DFT results

compound; symmetry; functional; calculated band gap Eg [eV]
C₄H₁₂Br₆O₄Ta₂; P1̄, #2; HSE06+D3(BJ); 3.61